First-principles data

crystal; symmetry; theory; result
C₂H₆ClN₅O₄; P1̄; r2SCAN+rVV10; electron effective mass 4.30 m_e
sodium hexafluoroarsenate(V) (NaAsF₆); Fm3̄m; r²SCAN; "elastic constant (C11) 66.4 GPa; elastic constant (C12) 5.4 GPa; elastic constant (C44) 4.3 GPa"
In₃Pt₂Y₃Zn; P6̄2m; r²SCAN; "field gradient Vzz (Y) 5.92 ×10²¹ V/m²; field gradient's asymmetry (Y) 0.17; field gradient Vzz (Zn) 3.08 ×10²¹ V/m²; field gradient's asymmetry (Zn) 0.00; quadrupole coupling size (Zn) 9.08 MHz; highest NQR line (Zn) 2.72 MHz"
Rb₂STe₂V; P1̄; r2SCAN+rVV10 shifted to the HSE06 gap; "refractive index at 589 nm (at 14° from a) 2.14; refractive index at 589 nm (at 32° from b) 2.77; refractive index at 589 nm (nearly perpendicular to the ab plane) 2.88"
K₃La₂O₆Tl; C2/m; r2SCAN+SOC; "valence spin splitting 0.00 meV; valence spin splitting coefficient α 0.00 eV Å; conduction spin splitting 0.00 meV; conduction spin splitting coefficient α 0.00 eV Å"
BaMnO₆Po; P312; r²SCAN; volume 15.4 Å³/atom
Pd₃S₄Y; Pm3̄n; r²SCAN; states at the Fermi level 0.42 per eV per atom
Cs₂Cu₂F₇Rb; I4/mmm; r2SCAN+U; "mean Bader charge (Cs) 0.91 e; mean Bader charge (Rb) 0.90 e; mean Bader charge (Cu) 1.44 e; mean Bader charge (F) -0.80 e"